Calculated properties

crystal, case, method, mean distance from N to 3 Cu neighbours (for the defect's N) [Å]
cuprite Cu₂O, "nitrogen–zinc complex (NO–ZnCu), q = 0, C3v", PBEsol at r2SCAN's lattice, 1.813